Crystal  Symmetry  System  Method  Calculated minimum direct energy gap [eV]
Ca2S3Sr  No. 164  on the lattice of SrCa2Se3  optB88-vdW  3.265